{"formula": "In", "sg": "I4/mmm", "case": "at 8 GPa", "xc": "r2SCAN+rVV10", "resistivity times mean free path, ρλ (in the basal plane) [10⁻¹⁶ Ω m²]": 6.285, "resistivity times mean free path, ρλ (along c) [10⁻¹⁶ Ω m²]": 6.222}
{"formula": "hcp Hf", "sg": "P63/mmc", "case": "at 3 GPa", "xc": "PBEsol", "resistivity times mean free path, ρλ (in the basal plane) [10⁻¹⁶ Ω m²]": 15.01, "resistivity times mean free path, ρλ (along c) [10⁻¹⁶ Ω m²]": 10.99}